Simulation summary

Calculations on NbMoN₂ (niobium molybdenum nitride) in P3̄m1, trigonal (biaxial ε∥ = +1%, (0001) plane) with r2SCAN yield an a of 2.917 Å, a unit-cell edge length c of 5.729 Å, a D_calc of 8.530 g/cm3, an average nearest-neighbour interatomic distance of 2.203 Å, a smallest first-neighbour distance of nitrogen of 2.195 Å and a d_max from N to its first coordination shell of 2.227 Å.